Formula & Symmetry & Case & Functional & Remark & Result \\
\hline
ScGaAl$_4$N$_6$ & Cm & - & GGA-PBE & doubtful: it includes the strain energy of another functional's geometry & E$_f$ -1.27 eV per atom \\
SrPbZr$_2$O$_6$ & I$\bar{4}$2m & -1.5% biaxial strain in the (001) plane & GGA-PBEsol & - & energy difference ΔE with respect to the unstrained lattice 5.497 meV per atom; avg. in-plane stress (+ = tension) -4.310 GPa \\